Compound; Symmetry; Functional; Position of the strongest Raman peak [cm-1]; Raman peak area percent (strongest line); Scattering efficiency of the most intense Raman band [×10⁻⁹ per cm per sr]; Raman efficiency summed over all modes [×10⁻⁹ per cm per sr]; ⟨ε∞⟩
kilchoanite (tricalcium disilicate); -; r²SCAN; 666; 12; 11; 91; 2.81
Ga2Te3 (digallium tritelluride); Imm2; r2SCAN+rVV10 and r2SCAN; 105; 66; 27000; 41000; 9.66
SnGeO3; R-3; r2SCAN+rVV10 and r2SCAN; 119; 49; 800; 1600; 4.43
Ge3Si13; P1; r²SCAN; 505; 17; 1400; 8300; 12.21
SrMg2O3; Immm; r²SCAN; 485; 46; 13; 28; 3.27
InSnO2F; P4mm; r2SCAN+rVV10 and r2SCAN; 181; 51; 370; 730; 4.49
CdZn3Te4; P-43m; r2SCAN+rVV10 and r2SCAN; 146; 66; 62; 94; 7.78
Sr2V2O7; C2/m; r²SCAN; 911; 37; 260; 710; 3.28
NaMg2(SO3)2(OH)·H2O; P-1; r2SCAN+rVV10 and r2SCAN; 3376; 16; 36; 220; 2.53
SrTa2O6 (strontium metatantalate); P4/mmm; r²SCAN; 64; 66; 650; 980; 4.71
Mg2CdSeS2; Cmc21; r2SCAN+rVV10 and r2SCAN; 159; 22; 49; 220; 4.46
Sr2VO3(PO4); Cm; r²SCAN; 967; 17; 59; 350; 2.94
YSiF7; P21; r²SCAN; 470; 14; 5.9; 44; 2.10
SnTaV3O12; R3c; r²SCAN; 768; 10; 120; 1200; 3.74
Pb4ZrTi3O12 (PZT 25/75); I4mm; r²SCAN; 77; 13; 620; 4600; 5.93
NaCaSiO3(OH); P21; r²SCAN; 2477; 29; 28; 97; 2.63